DFT results

reduced-density amorphous InGaZnO₄ (ρ = 4.75 g cm⁻³), O atom (bonded to 1 In and 2 Ga; 2.60 Å from the defect) at an O vacancy holding one H (charge +1; as H on metal; the missing O was bonded to 1 In and 2 Ga; nearest metals In at 2.0 Å, Ga at 2.7 Å, Ga at 2.9 Å, Zn at 3.2 Å and Zn at 3.3 Å) by r2SCAN meta-GGA (remark: such values missed their lab check; a learned potential made the glass; includes a lasting rearrangement of the glass) → nuclear quadrupole coupling constant C_Q of ¹⁷O 5.52 MHz, ηQ 0.48